Calculated properties

Within r2SCAN on HSE06 geometries, a nitrogen–nitrogen defect pair (N_O–N_O) in β-gallium oxide in #12 (charge -1, spin 1/2, on the O site with 3 Ga at a mean 1.87 Å and the O site with 3 Ga at a mean 1.87 Å, about C2h symmetry, nucleus: Ga with 1 N at 1.90 Å and 5 O at 1.97 to 2.15 Å, 1.9 Å from the atom with the most spin, mean of 2 alike) (remark: this charge is never the stable one; the isotropic part lacks core polarization; in a test radical the isotropic part was over 25% off the all-electron value) is found to have a ⁶⁹Ga isotropic hyperfine coupling of -87.6 MHz and a dipolar hyperfine coupling T(⁶⁹Ga) (A∥ = A_iso + 2T) of 2.00 MHz.
a-InGaZnO (In:Ga:Zn = 1:1:2) with one O atom replaced by N (O site originally coordinated by two Ga (1.84, 1.88 Å) and one Zn (1.97 Å), Fermi level at the CBM, referenced to ½N2 and ½O2) was studied in HSE (remark: a learned potential made the glass; not checked against measurements, and a related check on crystals missed; one site in one model), where its defect formation energy, q = -1 equals 3.75 eV.
Within rev-vdW-DF2//r2SCAN+rVV10, the reaction O-Zr(NMe2)3* + H2O + H2O → O-Zr(NMe2)2(OH)* + HNMe2 + H2O (co-reactant's ligand exchange; following O-H* + Zr(NMe2)4 → O-Zr(NMe2)3* + HNMe2; the grafted Zr is bonded to one O and one OH of the surface) on α-cristobalite SiO2(101) with single silanols (one OH per surface Si) at 4.9 per nm² (1.63 nm² simulation cell) (remark: not checked against measurements) is found to have a binding energy of both co-adsorbed molecules before reaction, negative if bound of -1.12 eV, an E_rxn (separated products vs. separated reactants) of -0.56 eV, a reaction energy to the adsorbed product state, referenced to the separated reactants, before desorption of -1.49 eV and an E(both gaseous products desorbed) − E(both adsorbed) of 0.93 eV.
A cadmium substitutional on zinc (Cd_Zn) in B4 zinc oxide (charge 0, atom: Zn with 4 O at 1.97 to 1.99 Å, 5.2 Å from the defect) was studied in r²SCAN, where its ground-state q_Bader(Zn) equals 1.27 e and its change in Zn Bader charge relative to the perfect crystal equals 0.00 e.
The reaction Mo(cht)(CO)3 → Mo(cht)(CO)2* + CO (Mo(cht)(CO)3 = tricarbonyl(cycloheptatriene)molybdenum) at a full inhibitor layer of bis(dimethylamino)dimethylsilane (bound by SiMe2(NMe2)2 + H* → SiC4H12N* + C2H7N; 1.8 per nm²) on amorphous Al2O3 with 7.2 OH per 100 Å² of surface (1.11 nm² periodic slab model) was studied in optB88-vdW//r2SCAN+rVV10 (remark: not checked against measurements; from a constrained structure, not a true saddle; one patch of a glass that a learned potential made; the constraint may raise the top; the slab has a lower form), where its energy of the transition state with respect to the separated reactants equals 1.60 eV, its activation barrier relative to the adsorbed state equals 2.46 eV and its transition-state destabilization by the inhibitor (positive if raised), inhibited minus uninhibited surface at their respective best sites equals 1.45 eV.
An H atom (neighbours In at 1.86 Å (which has 4 O), Zn at 2.05 Å (3 O); nearest O at 2.73 and 2.82 Å) at an O vacancy holding two H (charge +2; as one H on metal and a hydroxyl; the missing O was bonded to 2 In and 2 Zn; nearest metals In at 2.0 Å, Zn at 2.2 Å, In at 2.4 Å, Zn at 2.7 Å and Zn at 3.1 Å) in a-InGaZnO (In:Ga:Zn = 3:1:1) was studied in HSE06 on r2SCAN geometries (remark: such values missed their lab check, which had only other elements; a learned potential made the glass), where its ²H quadrupole coupling constant C_Q equals 0.039 MHz and its asymmetry parameter η of the electric field gradient tensor equals 0.52.
CH2NH(ads) → CHNH(ads) + H(ads) on TiSi(210) (Si termination, b < c < a setting) was studied in RPBE//rev-vdW-DF2 (remark: not checked against measurements), where its Δ_rE for separately adsorbed species equals 0.18 eV.
Within r²SCAN, WSi2 (C11b) (211) twin boundary with P on W sites (1 solute atom per 0.85 nm²) (remark: not checked against measurements) is found to have a free-surface minus interface segregation energy per solute atom (Rice-Wang, negative = embrittling), with the most stable site on either fracture surface of -2.63 eV, a change in work of separation per unit area (solute at its most stable site on either fracture surface) of -0.49 J m-2 and a surface segregation energy from a substitutional site in bulk WSi2, solute at its most stable site on either fracture surface (negative if bound) of -5.20 eV.
H trapped at a vacancy of Zr in ZrSi2 in Cmcm was studied in r²SCAN (remark: not checked against measurements; it has a very soft mode at the vacancy, so its vibrations are rough), where its log10 of the vacancy concentration per host atom required to trap 50% of the H at 100 °C equals -7.3, its log10 of the vacancy concentration per host atom required to trap 50% of the H at 400 °C equals -4.3 and its log10 of the vacancy concentration per host atom required to trap 50% of the H at 800 °C equals -2.8.
Within PBE0-D3(BJ)//ωB97X-D3(BJ), the gas-phase protolysis Ir(EtCp)(cod) + HCOOH → Ir(HCOO)(cod) + EtCpH (EtCpH: 1-ethylcyclopentadiene, cod: 1,5-cyclooctadiene) (remark: the same calculation in ωB97M-V missed its lab check on activation energies; the saddle lies below the separated products) is found to have a singlet TS enthalpy relative to isolated reactants (T = 298 K) of 91.8 kJ/mol.
gaseous Zn(OH)(iPr-amd) (name: (N,N'-diisopropylacetamidinato)(hydroxo)zinc) was studied in binary-encounter-Bethe (BEB) theory on Hartree-Fock orbitals with an ωB97M-V threshold (remark: not checked against measurements), where its maximum total ionisation cross section by electron impact equals 27.7 Å² and its electron ionization (EI) cross-section peak energy equals 82 eV.
An O atom (bonded to 2 In and 1 Ga; 3.29 Å from the defect) at an O vacancy (charge 0; the missing O was bonded to 2 In and 1 Ga; nearest metals Ga at 1.7 Å, In at 1.9 Å, In at 2.0 Å, Ga at 3.7 Å and In at 3.7 Å) in amorphous InGaO_x (In/Ga = 1/1) was studied in r²SCAN (remark: such values missed their lab check; a learned potential made the glass; the structure isn't a minimum in HSE06), where its electric quadrupole coupling constant C_Q of the O-17 nucleus equals 4.85 MHz and its asymmetry parameter η of the electric field gradient tensor equals 0.67.
Within optB88-vdW//rev-vdW-DF2, W(C2H5)F2* on W(110) (remark: the same calculation in rev-vdW-DF2 missed its lab check) is found to have a formation energy taking W(s), CH4(g), HF(g) and H2(g) as the reference states of -1.37 eV.
An O atom (bonded to 1 In, 2 Ga and 1 Zn; 2.99 Å from the defect) at an O vacancy holding one H (charge +1; as H on metal; the missing O was bonded to 1 Ga and 2 Zn; nearest metals Ga at 1.8 Å, Zn at 1.9 Å, Zn at 2.3 Å, Zn at 2.6 Å and Ga at 3.3 Å) in a-InGaZnO (In:Ga:Zn = 1:3:6) was studied in r²SCAN (remark: not checked against measurements; a learned potential made the glass; without the cell's charged background, about 0.2 eV higher per unit of positive charge; with the core hole its sign may differ), where its initial-state oxygen 1s core-electron binding energy minus its mean value in the film without defects equals 0.44 eV and its initial-state chemical shift of the O 1s XPS binding energy from the same atom's defect-free value equals 0.14 eV.
the gas-phase reaction Al(iPr-amd)I2 → Al(CH3CH(CH3)NC(CH3)NCHCH3)I2 + CH3 (iPr-amd: N,N'-diisopropylacetamidinate) was studied in a collision-limit estimate on r2SCAN-D4//PBE0-D3(BJ) with Lindemann falloff (remark: not checked against measurements), where its log10 of the upper-bound rate coefficient in s⁻¹ (300 °C, 100 Pa N2 buffer gas) equals -6.0.
A nitrogen–titanium defect pair (N_i–Ti_Hf) in baddeleyite-type hafnium oxide (most stable geometry for each charge state) was studied in HSE (remark: the supercell may bias an open shell's anisotropy; not checked against measurements), where its ε(+2/+1) − E_VBM at ΔV/V = -1.5% (hydrostatic) equals 1.886 eV, its ε(+2/+1) − E_VBM at ΔV/V = +1.5% (hydrostatic) equals 1.980 eV, its defect level E(+2/+1) − E_v, (001) biaxial strain of -2% equals 1.906 eV, its defect level E(+2/+1) − E_v, (001) biaxial strain of +2% equals 2.033 eV, its CTL (+2/+1) referenced to the valence band edge at -1% strain, uniaxial loading along [100] equals 1.905 eV and its CTL (+2/+1) referenced to the valence band edge at +1% strain, uniaxial loading along [100] equals 1.944 eV.
Within CCSD(T)//ωB97X-D3(BJ), the dipolar dissociation (DD) channel e⁻ + MoO2Cl2 → Cl⁻ + [MoO2Cl]⁺ + e⁻ (gas phase) (remark: not checked against measurements; some of this molecule's thresholds have a large triples correction) is found to have a minimum energy thermochemically required for the reaction at 0 K of 9.96 eV.
Within r2SCAN with semicore states, a Zn atom (bonded to 4 O at 1.92 to 2.09 Å) in a-InGaZnO (In:Ga:Zn = 4:1:1) (pristine, quenched model 3) (remark: such values missed their lab check; a learned potential made the glass) is found to have a QCC C_Q for Zn-67 of 24.8 MHz.
silver in #225 (under (001)[100] shear, all other stress components relaxed) was studied in r²SCAN, where its interatomic distance of the Ag-Ag neighbours stretched most by the load at 0% strain in shear equals 2.903 angstrom, its interatomic distance of the Ag-Ag neighbours stretched most by the load at 1.4% strain in shear equals 2.924 angstrom, its interatomic distance of the Ag-Ag neighbours stretched most by the load at 3.5% strain in shear equals 2.964 angstrom, its interatomic distance of the Ag-Ag neighbours stretched most by the load at 7% strain in shear equals 3.040 angstrom, its interatomic distance of the Ag-Ag neighbours stretched most by the load at 8.8% strain in shear equals 3.086 angstrom and its interatomic distance of the Ag-Ag neighbours stretched most by the load at 10.5% strain in shear equals 3.135 angstrom.
wurtzite AlN with Ca on 4.17% of the cation sites and Hf on 4.17% of the cation sites (stress-free, one quasi-random Al44Ca2Hf2N48 cell, uniform polarization reversal through the layered hexagonal structure) was studied in HSE06 on r2SCAN+rVV10 geometries (remark: not checked against measurements), where its polarisation switching barrier equals 200.3 meV per formula unit.
Within r2SCAN-D4//ωB97X-D3(BJ), gaseous CoCl2(NH3)⁺ (quintet, cation of: amminedichlorocobalt) (remark: the triplet is spin-contaminated, so the true gap may differ much) is found to have a relative electronic energy of the triplet (quintet = 0) of 1.04 eV.
Chlorine displaced off-center from the aluminum lattice site in tantalum trialuminide in #139 (4d Wyckoff site of Al, TiAl3 structure type, Pearson symbol tI8) was studied in GGA-PBEsol (remark: not checked against measurements), where its formation energy relative to the most stable Cl site in the extreme Al-rich limit, where a native defect has zero formation energy equals 2.96 eV, its formation energy relative to the most stable Cl site in the extreme Ta-rich limit, where a native defect has zero formation energy equals 0.26 eV and its E_f − E_f,min for Cl sites at mid-range chemical potentials equals 1.46 eV.
the gas-phase dissociation BMe(OH2) → BMe + H2O was studied in ωB97M-V//ωB97X-D3(BJ) (remark: not checked against measurements), where its BDE at 0 K equals 0.18 eV.
Within optB88-vdW//rev-vdW-DF2, dissociation of adsorbed Si2H6 into 2 adsorbed SiH3 on Ru(0001) at an O precoverage of 5.9 nm⁻² (periodic surface cell of 1.02 square nanometres) (remark: not checked against measurements; an adsorbate has partly split; it may split as it lands) is found to have a Δ_rE for separately adsorbed species of -0.21 eV.